Computed values

ordered ScTa<sub>0.5</sub>Nb<sub>0.5</sub>O<sub>4</sub> (P2, No. 3) by DFT (r2SCAN) → density ρ 5.846 g cm⁻³, avg. NN distance r<sub>NN</sub> 1.947 Å, a-axis lattice constant 4.814 Å, b 5.689 Å, lattice parameter c 5.103 Å, β (conventional cell) 91.26 degrees
Br1 H2 La1 (R-3m, No. 166) by HSE06+D3 → calculated energy band gap 3.21 eV
Mn1 Pb1 Pd2 (Fm-3m, No. 225), (001) in-plane biaxial strain of +2.4% by hybrid DFT (HSE06) → net magnetic moment μ 1.17 μ_B/atom
CsNaHgSe2 (I-4m2) by hybrid DFT (HSE06) → calculated energy band gap 1.39 eV